Within DFT-PBE, Ga replacing Zn (Ga_Zn) in HgZnTe₂ (space group P3m1) (with 25% gallium) is found to have a calculated ε(lowest unoccupied) − ε(highest occupied) of 0.000 eV.
As substituting for S (site 1 of 3) in HgS (space group P63mc) (1 in 18) was studied in PBE0 (remark: doubtful: a missing or small moment may come from starting with too little spin, or none), where its calculated ε(lowest unoccupied) − ε(highest occupied) equals 0.000 eV, its total spin moment per cell equals 0.000 μ_B and its largest on-site spin moment equals 0.000 μ_B.
I replacing Te (I_Te) in Ga₂TeSe (space group P6̄m2) (with 12.5% iodine) was studied in DFT (LDA), where its calculated ε(lowest unoccupied) − ε(highest occupied) equals 0.000 eV.
Within DFT-r2SCAN, Sn3STe2 (space group P-3m1) is found to have a calculated ε(lowest unoccupied) − ε(highest occupied) of 0.000 eV.